DFT results

the reaction SiBr3I* → SiBr3* + I* on Si-terminated Mo3Si(110)
functional: rev-vdW-DF2
remark: DFT didn't follow the whole path
Si-I bond length in the transition state (breaking bond): 2.63 angstrom
modulus of the imaginary harmonic frequency of the transition structure on a rigid slab: 34 cm^-1
total net Bader charge of the adsorbed species in the TS geometry: -0.21 e
zero-point energy correction to the forward activation energy: -0.01 eV

SiClI* → SiCl* + I* on C49 TiSi2(021) (Si-terminated, a < c < b setting)
functional: rev-vdW-DF2
remark: the saddle is mainly another motion than the bond's breaking
Si-I bond length in the transition state (breaking bond): 2.73 angstrom
modulus of the imaginary harmonic frequency of the transition structure on a rigid slab: 40 cm^-1
total net Bader charge of the adsorbed species in the TS geometry: -0.33 e
zero-point energy correction to the forward activation energy: -0.02 eV

cyclo[CH(SiI3)CHCHCHCH]* → cyclo[CH(SiI2)CHCHCHCH]* + I* on Co/Si-terminated CoSi(100)
functional: rev-vdW-DF2
remark: the barrier may be too low, as DFT didn't follow the whole path
Si-I bond length in the transition state (breaking bond): 2.94 angstrom
modulus of the imaginary harmonic frequency of the transition structure on a rigid slab: 20 cm^-1
total net Bader charge of the adsorbed species in the TS geometry: -0.60 e
zero-point energy correction to the forward activation energy: -0.01 eV

*SiIN(CH3)2 → *SiN(CH3)2 + *I on t-MoSi2(112) (tetragonal phase, Si-terminated)
functional: rev-vdW-DF2
Si-I bond length in the transition state (breaking bond): 2.68 angstrom
modulus of the imaginary harmonic frequency of the transition structure on a rigid slab: 28 cm^-1
total net Bader charge of the adsorbed species in the TS geometry: -0.50 e
zero-point energy correction to the forward activation energy: -0.01 eV

cleavage of iodine from surface-bound SiH2I, with SiH2 and I both staying adsorbed, on CoSi2(111) terminated by silicon
functional: rev-vdW-DF2
Si-I bond length in the transition state (breaking bond): 2.80 angstrom
modulus of the imaginary harmonic frequency of the transition structure on a rigid slab: 30 cm^-1
total net Bader charge of the adsorbed species in the TS geometry: 0.01 e
zero-point energy correction to the forward activation energy: -0.01 eV

reaction SiI* → I* + Si* on Si-terminated TiSi(210) (axes b < c < a)
functional: rev-vdW-DF2
Si-I bond length in the transition state (breaking bond): 3.42 angstrom
modulus of the imaginary harmonic frequency of the transition structure on a rigid slab: 13 cm^-1
total net Bader charge of the adsorbed species in the TS geometry: -0.67 e
zero-point energy correction to the forward activation energy: -0.01 eV

cyclo[C(CH2CH3)(SiI)CHCHCHCH]* → cyclo[C(CH2CH3)(Si)CHCHCHCH]* + I* on Ru/Si-terminated CsCl-type RuSi(110)
functional: rev-vdW-DF2
remark: close to its periodic image, so may depend on the cell's size; DFT didn't follow the whole path
Si-I bond length in the transition state (breaking bond): 3.10 angstrom
modulus of the imaginary harmonic frequency of the transition structure on a rigid slab: 27 cm^-1
total net Bader charge of the adsorbed species in the TS geometry: -0.20 e
zero-point energy correction to the forward activation energy: -0.02 eV

dissociation of adsorbed SiI2 into adsorbed SiI and I on Ni/Si-terminated NiSi(010) (b < a < c setting)
functional: rev-vdW-DF2
Si-I bond length in the transition state (breaking bond): 3.06 angstrom
modulus of the imaginary harmonic frequency of the transition structure on a rigid slab: 110 cm^-1
total net Bader charge of the adsorbed species in the TS geometry: -0.31 e
zero-point energy correction to the forward activation energy: -0.01 eV

surface reaction SiI4* → SiI3* + I* on the Si-terminated MnP-type RhSi(011) surface (axes b < a < c)
functional: rev-vdW-DF2
remark: it probably has a faster way to split; a reactant or product has no intact minimum
Si-I bond length in the transition state (breaking bond): 3.11 angstrom
modulus of the imaginary harmonic frequency of the transition structure on a rigid slab: 21 cm^-1
total net Bader charge of the adsorbed species in the TS geometry: -0.56 e

dissociation of SiIN(C(CH3)(NCH(CH3)2))(CH(CH3)2)* into SiN(C(CH3)(NCH(CH3)2))(CH(CH3)2)* and I* on Ni-terminated δ-Ni2Si(100) (b < a < c setting)
functional: rev-vdW-DF2
remark: the barrier may be too low, as DFT didn't follow the whole path
Si-I bond length in the transition state (breaking bond): 3.49 angstrom
modulus of the imaginary harmonic frequency of the transition structure on a rigid slab: 20 cm^-1
total net Bader charge of the adsorbed species in the TS geometry: 0.22 e
zero-point energy correction to the forward activation energy: 0.00 eV

reaction SiBr3I* → SiBr3* + I* on Si-terminated ZrSi2(021) (axes c < a < b)
functional: rev-vdW-DF2
remark: the saddle is mainly another motion than the bond's breaking
Si-I bond length in the transition state (breaking bond): 2.67 angstrom
modulus of the imaginary harmonic frequency of the transition structure on a rigid slab: 5 cm^-1
total net Bader charge of the adsorbed species in the TS geometry: -0.29 e
zero-point energy correction to the forward activation energy: -0.01 eV

the reaction SiClI* → SiCl* + I* on Si-terminated NbSi2(10-12)
functional: rev-vdW-DF2
remark: the saddle has no imaginary mode on a rigid slab; the surface itself rearranges
Si-I bond length in the transition state (breaking bond): 3.04 angstrom
total net Bader charge of the adsorbed species in the TS geometry: -0.42 e
zero-point energy correction to the forward activation energy: 0.00 eV